transition-state theory on r²SCAN+rVV10 (no better than guessing on published processes) run on clean Cu(111) vs. amorphous SiO2 with 4.1 OH/nm², initial uptake of RuO4 after the inhibitor pyrrole (100 Pa; a layer with a one-molecule gap in each cell wherever it stays), 10 Pa precursor partial pressure (remark: this method missed its lab check on sticking probabilities; first steps on ideal surfaces, not a film's selectivity; one patch of a glass that a learned potential made; the limits are for a further step that takes 1 s or no time; the slab has a lower form; this approach missed its lab check on selectivity; uptake on Cu(111) is rough; uptake on SiO2 is rough) finished: lower limit of log10 of the uptake-rate ratio Cu(111)/SiO2 at 150 °C = 11.3, lower limit of log10 of the uptake-rate ratio Cu(111)/SiO2 at 250 °C = 10.0, lower limit of log10 of the uptake-rate ratio Cu(111)/SiO2 at 350 °C = 9.1, orders of magnitude by which uptake on Cu(111) is faster than on SiO2 at 150 °C, upper limit = 23.4, orders of magnitude by which uptake on Cu(111) is faster than on SiO2 at 250 °C, upper limit = 22.0, orders of magnitude by which uptake on Cu(111) is faster than on SiO2 at 350 °C, upper limit = 21.1
r²SCAN+rVV10 run on Sr-doped polar orthorhombic ZrO2 (Pca2₁) with Sr on 6.25% of cation sites and charge-compensating vacancies on 3.12% of O sites, coherently strained (111) film, -2% biaxial, disorder represented by one Zr30Sr2O62 quasirandom cell, single ferroelectric domain, 1-axis long, 3-axis parallel to the fluorite-referenced polarization (remark: not checked against measurements) finished: e31 piezoelectric coefficient = -0.38 C m⁻², e32 piezoelectric coefficient = -2.32 C m⁻², e15 piezoelectric coefficient = 0.02 C m⁻², e24 piezoelectric coefficient = 0.66 C m⁻²